First-principles data

| Compound | Symmetry | Case | Method | Remark | Result |
|---|---|---|---|---|---|
| molybdenum iron phosphide MoFeP | Pnma | (100) facet, 11.8 Å film | PBE | doubtful | work function 4.79 eV |
| tantalum tungsten sulfide TaWS$_4$ | P$\bar{6}$m2 | point defect V$_{\mathrm{S}}^{×}$ (next to 3 Ta), 24-atom cell, from the pure elements | PBE+D3(BJ) | - | formation energy 3.18 eV |
| BiSbTe$_2$Se | R3m | - | PET-MAD-S 1.6+D3(BJ) (machine-learned potential) | - | volume 31.7 Å³ per atom |
| SrFePdGe2 | I-4m2 | (100) surface, 4.2 Å film | MACE-MPA-0 (machine-learned potential) | - | surface energy 1.01 J/m² |
| Rh | Fm-3m | (311) surface, 4.6 Å film | r2SCAN+rVV10 | doubtful: it includes the strain energy of another functional's geometry | surface energy 3.02 J/m² |
| MoRe3S4Te4 | R3m | neutral Mo-on-Te antisite (next to 3 Re), 48-atom cell | r2SCAN | - | mean outward shift of the defect site's first shell of neighbours 0.034 Å; largest shift of a host atom 0.098 Å |
| thallium oxide Tl$_2$O | R$\bar{3}$m | two-dimensional crystal, 2 layers | PBE+D3 | - | electron affinity 3.67 eV |
| IrNiSi2 | Pmn21 | - | MACE-MPA-0 (machine-learned potential) | - | lowest optical phonon at the zone centre (negative if imaginary) 90.10 cm⁻¹ |
| hafnium tin sulfide Hf$_3$SnS$_8$ | P$\bar{3}$m1 | point defect V$_{\mathrm{Hf}}^{×}$ (site 2 of 2), 36-atom cell, from the pure elements | MACE-MPA-0 (machine-learned potential) | doubtful: it includes the strain energy of another functional's geometry | formation energy 9.09 eV |
| Ge$_2$STe | P2$_1$/m | - | optB86b-vdW | - | formation energy -0.24 eV per atom |
| stage-1 LiC$_6$ | - | - | PBE | - | density of states within about 0.2 eV of the Fermi level 0.160 states/eV per atom |
| zirconium hafnium oxide ZrHfO$_4$ | I$\bar{4}$m2 | point defect V$_{\mathrm{Hf}}^{×}$, 30-atom cell | LDA | - | net spin moment of the cell 4 μB; largest spin moment on one atom 0.630 μB |